{"compound": "WMoS2Te2", "space_group": "P3m1, No. 156", "method": "HSE06@PBE", "theoretical band gap Eg [eV]": 0.90}